[LAK] Zn3MgO4 (space group Pm) (remark: doubtful: it includes the strain energy of another functional's geometry): E_f = -2.09 eV per atom
[PET-OMat-S (machine-learned potential)] TaZrCN (space group P3m1): E_f = -0.76 eV per atom
[LAK] Pd2SrAsGe (space group I4mm) (remark: doubtful: it includes the strain energy of another functional's geometry): E_f = -0.70 eV per atom
[MACE-MPA-0 (machine-learned potential)] Sn3SrNb2O9 (space group P-3m1): E_f = -2.13 eV per atom
[DFT-PBEsol] PdCoOTe (space group R3m): E_f = -0.20 eV per atom
[PW91] CrCoSeTe (space group P3m1) (remark: doubtful: it includes the strain energy of another functional's geometry): E_f = -0.11 eV per atom
[SevenNet-l3i5 (machine-learned potential)] RuW (space group R-3m): E_f = 0.07 eV per atom
[PBE+D3(BJ)] SiC7 (space group P-6m2): E_f = 0.70 eV per atom